RPBE//r2SCAN+rVV10 gives the reaction NH3(g) → NH2* + H* (dissociative adsorption; NH2 goes to the Ga atom and H to the N atom) at two bonded surface atoms (bare Ga and bare N) on clean GaN(11-20) (1.14 nm² cell) (remark: r2SCAN+rVV10 missed its lab check on barriers) an activation energy from the adsorbed state of 1.31 eV, a TS energy vs. separated reactants of 0.22 eV and a ΔE‡_rev of 0.99 eV. r2SCAN+rVV10 predicts that the reaction SiCl2(g) + H* → SiHCl2* (insertion in a surface bond) at a surface Ge atom next to Si on hydrogen-covered silicon (001) 2×1 surface (2.36 nm² slab cell) (remark: not checked against measurements) has an activation energy from the adsorbed state of 0.63 eV, a TS energy vs. separated reactants of -0.01 eV, a ΔE‡_rev of 2.16 eV and an overall kinetic barrier (largest cumulative energy climb between any state and a later one) of 0.63 eV.